Computed values

Crystal  Symmetry  Case  Functional  Remark  Result
3C-carborundum  F-43m  substitutional Mo impurity at the Si site (Mo$_{Si}$), energetically preferred configuration in each charge state  DD-r2SCAN  not checked against measurements  relaxation volume (charge +1, Fermi level at the valence band top) 6.0 Å³; relaxation volume (charge +1, Fermi level at the conduction band bottom) 5.7 Å³; slope of the formation energy with tensile biaxial strain in the (001) plane (charge +1, Fermi level at the valence band top, minimum over orientations) -136 meV/%; slope of the formation energy with tensile biaxial strain in the (001) plane (charge +1, Fermi level at the valence band top, maximum over orientations) -85 meV/%; slope of the formation energy with tensile strain under uniaxial stress along [110] (charge +1, Fermi level at the valence band top, minimum over orientations) -72 meV/%; slope of the formation energy with tensile strain under uniaxial stress along [110] (charge +1, Fermi level at the valence band top, maximum over orientations) -45 meV/%
diamond cubic Si  Fd-3m  Cu on Si's site, in its lowest form at each charge  DFT-r2SCAN  the spin is unsure  relaxation volume (charge -1, Fermi level at the valence band top) -4.5 Å³; relaxation volume (charge -1, Fermi level at the conduction band bottom) -1.7 Å³; slope of the formation energy with tensile biaxial strain in the (001) plane (charge -1, Fermi level at the valence band top, minimum over orientations) -110 meV/%; slope of the formation energy with tensile biaxial strain in the (001) plane (charge -1, Fermi level at the valence band top, maximum over orientations) 107 meV/%; slope of the formation energy with tensile strain under uniaxial stress along [110] (charge -1, Fermi level at the valence band top, minimum over orientations) -52 meV/%; slope of the formation energy with tensile strain under uniaxial stress along [110] (charge -1, Fermi level at the valence band top, maximum over orientations) 50 meV/%
monoclinic HfO2  P21/c  interstitial O next to interstitial O, in its lowest form at each charge  DFT-r2SCAN  not checked against measurements  relaxation volume (charge +2, Fermi level at the valence band top) 8.7 Å³; relaxation volume (charge +2, Fermi level at the conduction band bottom) 10.4 Å³; slope of the formation energy with tensile biaxial strain in the (001) plane (charge +2, Fermi level at the valence band top) -87 meV/%; slope of the formation energy with tensile strain under uniaxial stress along [100] (charge +2, Fermi level at the valence band top) -9 meV/%
gallium mononitride (GaN)  -  substitutional Co impurity at the Ga site (Co$_{Ga}$), energetically preferred configuration in each charge state  DFT-r2SCAN  not checked against measurements  relaxation volume (charge 0) -0.1 Å³; slope of the formation energy with tensile biaxial strain in the (001) plane (charge 0) 0 meV/%; slope of the formation energy with tensile strain under uniaxial stress along [100] (charge 0, minimum over orientations) -4 meV/%; slope of the formation energy with tensile strain under uniaxial stress along [100] (charge 0, maximum over orientations) 8 meV/%